{"formula": "Al4C2Si", "sg": "R-3m, #166", "xc": "PBE+D4", "density of states within about 0.2 eV of the Fermi level [states/eV per atom]": 0.234}
{"formula": "InAgAu3", "sg": "P3m1, #156", "xc": "GGA-PBE", "density of states within about 0.2 eV of the Fermi level [states/eV per atom]": 0.333}
{"formula": "WGeSi", "sg": "I4mm", "case": "(110) surface, 7.0 Å film", "xc": "GGA-PBE", "density of states within about 0.2 eV of the Fermi level [states/eV per atom]": 0.658}
{"formula": "TiHfC (11-20)", "sg": "R3m, #160", "case": "6.3 Å film", "xc": "vdW-DF-C09", "density of states within about 0.2 eV of the Fermi level [states/eV per atom]": 0.940}
{"formula": "VTa2", "sg": "I4/mmm, #139", "xc": "GGA-PBE", "density of states within about 0.2 eV of the Fermi level [states/eV per atom]": 1.461, "mean Fermi velocity [10⁵ m/s]": 4.130}
{"formula": "WC-type niobium nitride (11-20)", "case": "5.9 Å film", "xc": "r²SCAN+SOC", "density of states within about 0.2 eV of the Fermi level [states/eV per atom]": 0.607}
{"formula": "Bi3Se4", "sg": "R-3m", "case": "sheet, 1 layer", "xc": "PBE+D4", "density of states within about 0.2 eV of the Fermi level [states/eV per atom]": 0.334}
{"formula": "rock-salt TiN", "sg": "Fm-3m", "case": "(001) surface, 6.3 Å film", "xc": "DFT-LDA", "density of states within about 0.2 eV of the Fermi level [states/eV per atom]": 0.378}
{"formula": "Al4Cu", "sg": "I4/m, #87", "xc": "GGA-PBEsol", "density of states within about 0.2 eV of the Fermi level [states/eV per atom]": 0.356}
{"formula": "HfTi2CN2 (110)", "sg": "I4/mmm, #139", "case": "4.4 Å film", "xc": "GGA-PBEsol", "density of states within about 0.2 eV of the Fermi level [states/eV per atom]": 0.459}
{"formula": "WTi", "sg": "Cmmm, #65", "xc": "GGA-PBE", "density of states within about 0.2 eV of the Fermi level [states/eV per atom]": 1.339, "mean Fermi velocity [10⁵ m/s]": 4.236}
{"formula": "NiPtCoFe3", "sg": "Amm2, #38", "xc": "r²SCAN", "density of states within about 0.2 eV of the Fermi level [states/eV per atom]": 0.874, "spin polarisation near the Fermi level [%]": -68.01, "largest spin moment on one atom [μB]": 3.116}